Within DFT (PBEsol), AgZn2AlS4 [I-42m, tetragonal] (remark: without LO-TO splitting) is found to have an ω_max(Γ) of 441 cm⁻¹.
Within MS-B86bl, MoNi2Cu [P4/mmm, tetragonal] (lattice fixed to that of MoPt2Cu) is found to have a density of electronic states g(E) within roughly 0.2 eV on either side of the Fermi level of 0.795 states/eV per atom.
Within DFT (PBEsol), AgSnBr3 [P1, triclinic] is found to have a cell volume per atom of 34 Å3/atom.
ZrSi2C3 [Pmm2, orthorhombic] was studied in DFT (r2SCAN) (remark: without LO-TO splitting), where its ω_max(Γ) equals 822 cm⁻¹.
Cr3Ge [Pm-3n, cubic] (-4.5% (111) biaxial strain, out-of-plane dimension fixed) was studied in WC, where its computed electronic band gap equals 0.0 eV. When unstrained Cr3Ge (A15, Pm-3n) is measured, the band gap is 0 eV (a metal, no gap).
KLiTlTaSe4 [I222, orthorhombic] was studied in DD-r²SCANH, where its computed electronic band gap equals 3.3 eV.
Within DFT (r2SCAN), PtPd3 [P-6m2, hexagonal] (lattice fixed to that of PtAu3) is found to have a product of resistivity and electron mean free path in the ab plane of 4.408 10⁻¹⁶ Ω m² and a ρλ along the c-axis of 9.719 10⁻¹⁶ Ω m².
Within MS1, Ga2Al2N3As [Cmm2, orthorhombic] is found to have a cell volume per atom of 14 Å3/atom.